Simulation summary

CsSnFBr2 in P21/m
functional: HSE06 hybrid DFT
volume per atom: 33.1 Å^3/atom